DFT results

At the transition-state theory on r²SCAN+rVV10 level, the reaction OH* + MeOH → OMe* + H2O (surface group's replacement) on hydroxylated bixbyite In2O3(111), with 3.4 bridging OH per nm² (1.78 nm² cell) (remark: not checked against measurements; the barrier may be largely the molecule's release from another site; the products lie above the transition state) shows a log10(k/s⁻¹) from the adsorbed state at 100 °C of 6.3, a log10(k/s⁻¹) from the adsorbed state at 200 °C of 7.6, a log10(k/s⁻¹) from the adsorbed state at 300 °C of 8.5 and a log10(k/s⁻¹) from the adsorbed state at 400 °C of 9.2.

At the r²SCAN+rVV10 level, an F atom (bonded to Hf of the surface) of reacted MoF6 (split into F5Mo (on Hf and O) and F (on Hf)) on fluorinated m-HfO2(001) with 7.6 bridging F/nm² (coverage = 0.95/nm2) (remark: one of several forms of this termination; the surface is metastable, as it has a lower form; other products may be lower) shows a F–Hf bond length to the surface of 1.91 Å and a vertical position with respect to the top non-H surface atom prior to adsorption of 0.8 Å.

At the DFT-r2SCAN level, a Zn atom (bonded to 5 O; to 4 O without the defect; 2.34 Å from the defect) at interstitial H (charge -1; as a hydroxyl; nearest metals Zn at 2.3 Å, Zn at 2.4 Å, In at 2.6 Å, Ga at 2.6 Å and Ga at 2.7 Å) in amorphous In-Ga-Zn oxide (In:Ga:Zn = 2:3:1) (remark: not checked against measurements; a learned potential made the glass; metals trap two of the electrons, and in HSE06 such forms are almost never as stable as charge +1; includes a lasting rearrangement of the glass; without the cell's charged background, about 0.2 eV higher per unit of positive charge; with the core hole its sign may differ) shows an initial-state Zn 1s core-level shift (CLS) from the mean Zn binding energy in the defect-free film of 0.22 eV and an initial-state Zn 1s core-level binding energy shift relative to the same atom in the defect-free structure of 0.06 eV.

According to optB86b-vdW on r²SCAN geometries, Sc diffusion via vacancies in ruthenium (Ru) [P63/mmc] (occupying the Ru lattice site, associated with a missing Ru atom) (remark: not checked against measurements) has a migration barrier in all three dimensions of 2.20 eV, a highest transition-state energy among the impurity hops, referenced to the ground-state impurity–vacancy complex of 0.37 eV and a solute–vacancy binding enthalpy at 0 K (positive when the pair is bound) of 0.37 eV.

According to HSE06-D3(BJ)//r²SCAN+rVV10, the etch step (*Ge)GeF3 + Br(g) → *Ge• + GeBrF3(g) (Br• breaking the last Ge-Ge back bond; once the site has reacted with 2 F2) on Ge(110) covered by 1 ML F (one per top Ge atom) (1.36 nm² surface cell) (remark: not checked against measurements; other bonds change too) has a desorption energy of the gaseous reaction product of 0.50 eV.

According to harmonic transition-state theory on RPBE//rev-vdW-DF2, the reaction SiH2Cl2* → SiH2Cl* + Cl* on Si-terminated C54-TiSi2(111) precovered with 3.9 (Cp) per nm² (surface cell area 1.82 nm²) (remark: the layer has a lower arrangement that the search missed; the barrier may be too high, as the path starts above the reactants' lowest state; only an estimate, as no saddle converged; further bonds break past the saddle) has a log10 of the probability of reaction per impinging gas molecule at 300 °C, provided the layer does not block it of -19.0.

According to DFT-HSE06, the Li–C complex (LiGa–CO) in β-gallium oxide (charge +1, spin 1/2, on the Ga site with 6 O at a mean 2.00 Å and the O site with 4 Ga at a mean 2.01 Å, about Cs symmetry, nucleus: Ga with 4 O at 1.82 to 1.90 Å, 2.94 Å from the atom with the most spin, mean of 2 alike) (remark: this charge is never the stable one; the isotropic part lacks core polarization) has an isotropic hf interaction constant a of ⁶⁹Ga of 132 MHz and a dipolar hyperfine coupling T(⁶⁹Ga) (A∥ = A_iso + 2T) of 6.47 MHz.

At the BEEF-vdW on rescaled rev-vdW-DF2 geometries level, Rh in place of one Co atom 2.1 Å below the Al/Co-terminated CoAl(110) surface (remark: the same calculation in rev-vdW-DF2 missed its lab check on pure metals) shows a substitution energy of Rh for Co relative to solid Rh and ferromagnetic bulk Co of -0.82 eV and a solute segregation energy (zero at the corresponding site 4.1 Å deep, negative where this site is more stable) of -0.04 eV.

At the DFT-r2SCAN level, a Ga atom (bonded to 5 O; to 4 O without the defect; 2.51 Å from the defect) at interstitial H (charge -1; as a hydroxyl; nearest metals Ga at 2.3 Å, Ga at 2.5 Å, In at 2.5 Å, Ga at 2.9 Å and In at 3.0 Å) in a-In-Ga-O (cation ratio In:Ga = 1:2) (remark: such values missed their lab check; a learned potential made the glass; metals trap two of the electrons, and in HSE06 such forms are almost never as stable as charge +1; includes a lasting rearrangement of the glass) shows a ⁷¹Ga C_Q of -18.3 MHz and an electric field gradient asymmetry parameter of 0.76.

According to DFT-PBEsol, Sc solute substituting for Cu at the 60° dislocation with Burgers vector 1/2⟨110⟩ in copper (Cu) [Fm-3m] (1/2⟨110⟩(111) slip system, dislocation line along ⟨110⟩, one defect every 7.6 Å along the dislocation) has a distance between Sc and its closest neighboring atom in the bulk of 2.56 Å and a Löwdin partial charge of Sc in bulk material of -0.18 e.

At the RPBE on rescaled r²SCAN geometries level, a freestanding 1.18 nm thick membrane with (100) surface orientation, made of Mo3Al [Pm-3n] (9 atomic planes, top and bottom surfaces both Al/Mo-terminated, 300 K, in-plane transport along the more conductive <100> direction) (remark: not checked against measurements) shows a width-normalised Sharvin conductance G_Sh/W of 12.4 G₀/nm, a Sharvin conductance per unit area of 0.808 ×10¹⁵ S/m², a ballistic conductance per unit area normalised by its bulk value of 1.43 and a CRTA conductivity divided by the bulk value at identical τ of 1.36.

According to rev-vdW-DF2, Si2Cl6* → SiCl2SiCl3* + Cl* on I-precovered, Si-terminated NbSi2(10-12) (5.2 I/nm²) (surface cell area 1.53 nm²) (remark: this method missed its lab check on clean surfaces' barriers; DFT didn't follow the whole path) has a reaction barrier measured from the adsorbed reactant of 1.14 eV and an E_TS relative to the gas-phase reactant of 0.56 eV.